First-principles data

PtNiLaSb2 [P4/nmm] by DFT (r2SCAN) => real permittivity ε′ at 633 nm -1.4, imaginary permittivity ε″ at 633 nm 16
NbTiZr [C2/m] by DFT (r2SCAN) => reflectance at 450 nm 55 %, reflectance at 550 nm 58 %, reflectance at 633 nm 60 %, reflectance at 650 nm 61 %
PuAuRbTe3 [Cmcm] by r²SCAN+rVV10 => per-atom electron population of the occupied Rb(4p) states 6.0, band center ε_4p − EF of occupied Rb states -11.42 eV, per-atom electron population of the occupied Au(5d) states 9.7, band center ε_5d − EF of occupied Au states -4.18 eV, per-atom electron population of the occupied Pu(6d) states 2.5, per-atom electron population of the occupied Pu(5f) states 5.2
GaMg [I41/a] by DFT (r2SCAN) => hyperbolic bandwidth 0.00 eV, mean interband ε″ (800–2500 nm) 56
V6GeP [Pm-3] by DFT (r2SCAN) => real permittivity ε′ at 633 nm 4.7, imaginary permittivity ε″ at 633 nm 34
Zn2PtPd2 [Cmmm] by DFT (r2SCAN) => 400–700 nm absorption cross section per volume of a sphere in water in the small-particle limit 21 μm²/μm³, 700–1350 nm absorption cross section per volume of a sphere in water in the small-particle limit 5.9 μm²/μm³
Mg4TiPt5 [P4/mmm] by DFT (r2SCAN) => Ti-3d N(EF) per eV per Ti atom 1.43, Pt-5d N(EF) per eV per Pt atom 0.21
Cs4K2BiAs [P-6m2] by r²SCAN+rVV10 => ⟨q_Bader⟩(Cs) 0.61 e, ⟨q_Bader⟩(K) 0.70 e, ⟨q_Bader⟩(Bi) -1.89 e, ⟨q_Bader⟩(As) -1.95 e
AgTeCl [C2/m] by r²SCAN+rVV10 => nearest-neighbour bond length d(Ag–Cl) 2.54 Å, nearest-neighbour spacing d(Te–Te) 2.70 Å
Ni6Si2P [P-62m] by DFT (r2SCAN) => Drude plasma energy ħΩ_p 4.02 eV, root-mean-square Fermi velocity 5.65 ×10⁵ m/s, ρλ 18.0 ×10⁻¹⁶ Ω m², minimum unscreened plasma frequency 3.68 eV, maximum Drude plasma frequency 4.18 eV, ρλ along the most favorable axis 16.1 ×10⁻¹⁶ Ω m²
InRh2Sc [P4/mmm] by DFT (r2SCAN) => interband ε2 at 3 eV 11, interband ε2 at 5 eV 11
TaRb2OF5 [I4mm] by DFT (r2SCAN) => splitting of the top two valence bands 0.00 eV